Simulation summary

mBEEF run on MoWIr2Co4 (No. 38) finished: net magnetization = 0.44 μ_B/atom
HSE06 run on MnFe8Co3Pt4 (No. 99) finished: net magnetization = 2.16 μ_B/atom
MACE-MPA-0 (machine-learned potential) run on LaFeIrSn2 (No. 119) (remark: not the ground state) finished: min. optical phonon freq. at Γ (imag. as negative) = -35.12 1/cm
PBEsol run on WMo2TaO8 (No. 10) finished: formation energy from the elements = -2.12 eV per atom